DFT results

Within r2SCAN+rVV10, As1 Ga3 S3 in Cmc21 is found to have a formation energy of -0.69 eV/atom. Within r2SCAN, a neutral Al vacancy in Al2Ti5N3 in R-3m is found to have a vacancy-induced change in total magnetic moment of 2.09 μ_B. Within r2SCAN, the Lu-Ni compound LuNi in Pm-3m is found to have a current spin polarization P (majority minus minority) of 0.00 %, a minimum plasma energy ħω_p over all directions of 6.64 eV, a highest Drude plasma frequency along any direction of 6.64 eV, a resistivity × mean free path (ρλ) of 7.8 10⁻¹⁶ Ω m², a resistivity × electron MFP, best axis of 7.8 10⁻¹⁶ Ω m² and a product of bulk resistivity and mean free path along the least favourable axis of 7.8 10⁻¹⁶ Ω m². Within r2SCAN, Sc2Ta3Ge4 (scandium tantalum germanide) in Pnma is found to have an average vacancy-set energy of 2.21 eV. CaNi7Pt48Zn7Sn in F-43m was studied in r2SCAN, where its crystallographic density Dx equals 18.19 g/cm³, its energy relative to the most stable decomposition products equals 34 meV atom⁻¹, its cohesive energy of the solid equals 5.27 eV/atom and its density of states at the Fermi level equals 0.92 per eV per atom. Within r2SCAN+rVV10, Hg17Te2 (mercury telluride) in Pm is found to have a calculated band-gap energy of 0.00 eV. calcium selenide (CaSe) in P63/mmc was studied in r2SCAN, where its cell volume per atom equals 26.3 Å³ per atom. Within r2SCAN, the Ca-Y-Pd compound CaYPd6 in Fm-3m is found to have a crystallographic density Dx of 9.30 g/cm³, an energy relative to the most stable decomposition products of 32 meV atom⁻¹, a cohesive energy of the solid of 4.55 eV/atom and a density of states at the Fermi level of 0.68 per eV per atom.